Within r2SCAN+U, VCrIn2O6 in R3, #146 is found to have an rms vibrational amplitude of indium along a single axis at T = 298 K of 0.065 angstrom, an rms vibrational amplitude of chromium along a single axis at T = 298 K of 0.058 angstrom, an rms vibrational amplitude of vanadium along a single axis at T = 298 K of 0.060 angstrom and an rms vibrational amplitude of oxygen along a single axis at T = 298 K of 0.073 angstrom.

Within r2SCAN + spin-orbit coupling, Fe3Ni3Pt2 in Pmmm is found to have a m_orb(Pt) for M ∥ b of 0.095 μ_B and a platinum orbital moment m_orb for S ∥ c of 0.085 μ_B.